Simulation summary

Task: estimate the r2SCAN result for the titanium oxide Ti3O2 (space group R-3m).
Answer: energy of formation -2.18 eV/atom

Q: What does r2SCAN give for GeSi7C8 (space group R3m)?
A: The energy of formation is -0.13 eV/atom.

Task: estimate the r2SCAN result for NbS2I2 (space group C2/m).
Answer: net moment 0.00 μB/atom

Q: What does TDDFT on the F centre (PBE0, in an embedded cluster) give for the potassium sodium magnesium fluoride KNa2Mg2F7 (space group I4/mmm)?
A: The mean energy of the F centre's absorption band by TDDFT is 3.79 eV, the photon energy of the lowest part of the F centre's band by TDDFT is 3.50 eV and the splitting of the F centre's band by TDDFT is 0.89 eV.

Q: What does HSE06 give for NaMo3Se3 (space group P63/m)?
A: The calculated least direct gap is 0.42 eV and the calculated band gap with spin-orbit coupling is 0.35 eV.

Q: What does r2SCAN+rVV10 give for SrPb2Bi2 intermetallic (space group Cmcm)?
A: The volume is 32.5 Å³/atom.

Q: What does r2SCAN give for Ba3PO2N2F (space group C2/c)?
A: The volume is 17.0 Å³/atom.

Task: estimate the HSE06 result for Al10GaZn8KS24 (space group P1).
Answer: energy of formation -1.12 eV/atom